AlPN2 (space group P-4m2) by PET-OMat-S (machine-learned potential) (remark: without LO-TO splitting) -> top zone-centre optical mode 586 cm^-1
Tl<sub>2</sub>MoO<sub>2</sub>S<sub>2</sub> (space group C2/c), same cell size and shape as K<sub>2</sub>MoO<sub>2</sub>S<sub>2</sub> by DFT-r2SCAN (remark: without LO-TO splitting) -> top zone-centre optical mode 854 cm^-1
HgZnSe<sub>2</sub> (space group Pmc2<sub>1</sub>), same cell size and shape as HgCdSe<sub>2</sub> by PET-OMat-S (machine-learned potential) (remark: without LO-TO splitting) -> top zone-centre optical mode 164 cm^-1
LuSi<sub>2</sub>TaO<sub>8</sub> (space group I-4m2) by PET-OMAD-S (machine-learned potential) (remark: without LO-TO splitting) -> top zone-centre optical mode 1025 cm^-1
Sr2NbO4 (space group I4/mmm), +1% uniaxial strain along [110] by DFT-r2SCAN (remark: without LO-TO splitting) -> top zone-centre optical mode 619 cm^-1
CuPtF<sub>6</sub> (space group R-3), uniaxial strain ε = +1% along [0001] by DFT-PBEsol (remark: without LO-TO splitting) -> top zone-centre optical mode 556 cm^-1
Sr<sub>2</sub>CuAl (space group R3m), same cell size and shape as Sr<sub>2</sub>PtAl by DFT-HSE06 (remark: without LO-TO splitting) -> top zone-centre optical mode 249 cm^-1
Ge<sub>7</sub>C (space group Amm2), under biaxial strain of -1.6% in the (001) plane by DFT-r2SCAN (remark: without LO-TO splitting) -> top zone-centre optical mode 547 cm^-1